PdIn (space group Pm3̄m), Fe substituting for Pd, x_Fe = 12.5%; HSE12 (remark: doubtful); net spin moment of the cell 2.5 μB
Mn₂Cr₃AlSe₈ (space group R3̄m), As substituting for Se (next to 3 Cr and 1 Mn), sublattice concentration 1/16; GGA-PBEsol; net spin moment of the cell 36.99 μB; largest spin moment on one atom 4.063 μB
Zr₂TiGeO₈ (space group C222), neutral Zr vacancy, cell size N_atoms = 48; DFT-LDA; net spin moment of the cell 4 μB; largest spin moment on one atom 0.603 μB
Mg₂Zn₃Se₂Te₃ (space group Cm), In substituting for Zn (site 1 of 3), sublattice concentration 1/9; TASK (remark: doubtful: the moment doesn't fit the electron count, so bands are partly filled on this k-mesh); net spin moment of the cell 0.884 μB; largest spin moment on one atom 0.239 μB
CsY₂F₇ (space group Cmmm), O substituting for F (site 2 of 3), sublattice concentration 1/21; DFT-LDA; net spin moment of the cell 1 μB; largest spin moment on one atom 0.974 μB
LaBi2AlO6 (space group R3), Sr substituting for La, 1 in 4; r2SCAN meta-GGA; net spin moment of the cell 1 μB; largest spin moment on one atom 0.133 μB
HfSeH₂ (space group R3m), Sb substituting for Se, sublattice concentration 1/16; N12 (remark: doubtful); net spin moment of the cell 0.144 μB; largest spin moment on one atom 0.019 μB
Cd₃ZnS₂Te₂ (space group P3m1), neutral Zn vacancy, cell size N_atoms = 32; DFT-LDA (remark: doubtful); net spin moment of the cell 0.213 μB; largest spin moment on one atom 0.080 μB
rhombohedral UCdO₄, Tl substituting for Cd, sublattice concentration 1/4; PBEsol+U+D4; net spin moment of the cell 1 μB; largest spin moment on one atom 0.173 μB
K₂TiSnO₆ (space group P4mm), As substituting for Sn, sublattice concentration 1/4; HISS; net spin moment of the cell 7 μB; largest spin moment on one atom 0.576 μB
TlGeVCl₆ (space group P312), neutral Li interstitial, cell size N_atoms = 27; r2SCAN+rVV10; net spin moment of the cell 7 μB; largest spin moment on one atom 2.149 μB
wurtzite ZnSe (space group P63mc), Si substituting for Se, 1 in 18; r2SCAN meta-GGA; net spin moment of the cell 2 μB; largest spin moment on one atom 0.468 μB
Na₂ThF₆ (space group P3̄1m), neutral interstitial Na, cell size N_atoms = 27; GGA-PBEsol (remark: doubtful); net spin moment of the cell 0.481 μB; largest spin moment on one atom 0.121 μB
NiZnGeO₄ (space group Cmcm), S substituting for O (2-fold site), sublattice concentration 1/16; r2SCAN+rVV10 (remark: not the ground state); net spin moment of the cell 8 μB; largest spin moment on one atom 1.704 μB
8H-zinc(II) sulfide, Re substituting for Zn (site 2 of 4), sublattice concentration 1/24; GGA-PBEsol (remark: doubtful: the moment doesn't fit the electron count, so bands are partly filled on this k-mesh); net spin moment of the cell 0.625 μB; largest spin moment on one atom 0.244 μB
TiMnIrSn (space group F-43m), neutral Ir-on-Sn antisite, 32-atom cell; LAK (remark: doubtful: the moment doesn't fit the electron count, so bands are partly filled on this k-mesh); net spin moment of the cell 27.18 μB; largest spin moment on one atom 3.723 μB
La₂TaNbO₈ (space group P2), P substituting for O (site 1 of 4), x_P = 6.25%; MGGAC; net spin moment of the cell 0.998 μB; largest spin moment on one atom 0.345 μB
SiC₂N₄ (space group Pn3̄m), Pt substituting for Si, sublattice concentration 1/8; GGA-PBEsol (remark: doubtful: the cell isn't fully relaxed); net spin moment of the cell 2.035 μB; largest spin moment on one atom 0.811 μB
orthorhombic lanthanum tantalate, Pd substituting for Ta, x_Pd = 25%; Hartree-Fock (remark: doubtful); net spin moment of the cell 1 μB
Cu₂MnSiSe₄ (space group I4̄2m), Sb substituting for Si, sublattice concentration 1/4; r2SCAN+rVV10; net spin moment of the cell 19.02 μB; largest spin moment on one atom 4.389 μB
2H-molybdenum diselenide (space group P6₃/mmc), Ca substituting for Mo, x_Ca = 12.5%; PBEsol+SOC (remark: doubtful: the moment doesn't fit the electron count, so bands are partly filled on this k-mesh); net spin moment of the cell 1.671 μB; largest spin moment on one atom 0.334 μB; largest orbital moment on one atom, in size 0.010 μB
LiGaSi₂O₆ clinopyroxene (space group C2/c), Sb substituting for Si, sublattice concentration 1/8; SOGGA; net spin moment of the cell 1 μB; largest spin moment on one atom 0.219 μB
Ca₄PAsBr₂ (space group P2/m), Se substituting for Br (site 2 of 2), sublattice concentration 1/8; r2SCAN meta-GGA; net spin moment of the cell 0.999 μB; largest spin moment on one atom 0.174 μB
LiAgCl₂ (space group I4̄2d), neutral Cl vacancy, cell size N_atoms = 32; r2SCAN+D3(BJ); net spin moment of the cell 1 μB; largest spin moment on one atom 0.125 μB